DFT results

formula; symmetry; system; theory; absorptance of the freestanding film at 193 nm [%]
CuAuRb2Te2; -; thin (100)-oriented layer, approximately 8 Å thick, indexed in the ordered unit cell, with Cs on the outermost Rb sites; DFT (PBEsol); 11.77
NbTa2(10-10) surface; P-3m1, no. 164; d_slab = 16.1 Å; r2SCAN meta-GGA; 25.38